1. pristine Cu(111) against hydroxylated m-ZrO2(-111) carrying 4.5 μ-OH per nm², initial uptake of HfCl4 after the inhibitor trimethoxy(propyl)silane (100 Pa; a layer with a one-molecule gap in each cell wherever it stays), precursor at 10 Pa: transition-state theory on r2SCAN+rVV10 (no better than guessing on published processes) (remark: this method missed its lab check on sticking probabilities; first steps on ideal surfaces, not a film's selectivity; the limits are for a further step that takes 1 s or no time; this approach missed its lab check on selectivity; uptake on ZrO2 is rough) lower bound on the orders of magnitude by which uptake is faster on Cu(111) than on ZrO2 at 150 °C -3.0, lower bound on the orders of magnitude by which uptake is faster on Cu(111) than on ZrO2 at 250 °C -5.5, lower bound on the orders of magnitude by which uptake is faster on Cu(111) than on ZrO2 at 350 °C -7.2, upper estimate of log10 of the uptake rate on Cu(111) relative to ZrO2 at 150 °C 0.0, upper estimate of log10 of the uptake rate on Cu(111) relative to ZrO2 at 250 °C 0.0, upper estimate of log10 of the uptake rate on Cu(111) relative to ZrO2 at 350 °C 0.0